## Ru (ruthenium) in P6$_3$/mmc, brittle cleavage along a (0001) sheet of Sc solutes occupying Ru lattice sites, 3.95 Sc atoms/nm² (1 per 4 primitive surface cells), charge-neutral supercell, cleaved between atomic layers 2.13 Å apart
PBEsol on rescaled r2SCAN geometries results
remark: the same calculation in r2SCAN missed its lab check
change in the relaxed work of separation per Sc atom (its segregation energy from the crystal to the new surface, negative if it embrittles): -1.31 eV
relative change in the relaxed work of separation (from the pure crystal's): -13.7 %

## AlN (aluminum nitride) in P6$_3$mc, brittle cleavage along a (10$\bar{1}$0) sheet of Sc solutes occupying Al lattice sites, wurtzite phase, Sc areal density 1.62 nm⁻², i.e. 1 per 4 in-plane primitive cells, no net charge, cleavage between atomic layers separated by 1.79 Å, mixed Al/N termination on each side
r2SCAN+rVV10 on r2SCAN geometries results
remark: not checked against measurements; may depend on the slab's thickness
change in the relaxed work of separation per Sc atom (its segregation energy from the crystal to the new surface, negative if it embrittles): -1.07 eV
relative change in the relaxed work of separation (from the pure crystal's): -5.3 %
relaxed work of separation (both faces together): 4.96 J/m²